When KAl6 intermetallic in Pm-3m is calculated with N12, the lowest optical phonon at the zone centre (negative if imaginary) is 18.15 cm⁻¹.
We ran PET-OMat-S (machine-learned potential) on CrNb2AlC3 (chromium niobium aluminum carbide) in R3m and found that its lowest optical phonon at the zone centre (negative if imaginary) is 140.0 cm⁻¹.
When Mn2NiSn intermetallic in P4/mmm is calculated with MACE-MPA-0 (machine-learned potential), the lowest optical phonon at the zone centre (negative if imaginary) is 117.1 cm⁻¹.
When distorted-rutile niobium(IV) oxide in I41/a is calculated with CAM-B3LYP, the lowest optical phonon at the zone centre (negative if imaginary) is 79.65 cm⁻¹.
When Au7Cu2 in C2/m is calculated with EAM (force field), the lowest optical phonon at the zone centre (negative if imaginary) is 62.76 cm⁻¹.
When Mo2RhNi5 intermetallic in Amm2 is calculated with PET-OMat-S (machine-learned potential), the lowest optical phonon at the zone centre (negative if imaginary) is 118.5 cm⁻¹.
When Ca3Mg2Li2P4 in P-3m1 is calculated with GGA-PBEsol, the lowest optical phonon at the zone centre (negative if imaginary) is 96.77 cm⁻¹, the onset of strong absorption (10 per μm) is 2.240 eV, the reflectance at 589 nm is 36.15 %, the refractive index at 589 nm is 3.994, the extinction coefficient at 589 nm is 0.286 and the refractive index at 193 nm is 1.229.
We ran SevenNet-0+D3(BJ) (machine-learned potential) on SrTiN2O8 in C2/c and found that its lowest optical phonon at the zone centre (negative if imaginary) is 27.67 cm⁻¹.
We ran MACE-MPA-0 (machine-learned potential) on ordered Ba0.25Sr0.5Ca0.25Hf0.5Ti0.5O3 in R3m and found that its lowest optical phonon at the zone centre (negative if imaginary) is -172.9 cm⁻¹.
When Pd7AuIn4 intermetallic in P-6m2 is calculated with PET-OMat-S (machine-learned potential), the lowest optical phonon at the zone centre (negative if imaginary) is -33.18 cm⁻¹.
We ran GGA-PBEsol on ordered Mo3Sn0.5Ge0.5 in P4/mmm and found that its lowest optical phonon at the zone centre (negative if imaginary) is -61.62 cm⁻¹.
We ran PET-OMat-S (machine-learned potential) on Au2In in Pnma and found that its lowest optical phonon at the zone centre (negative if imaginary) is 23.49 cm⁻¹.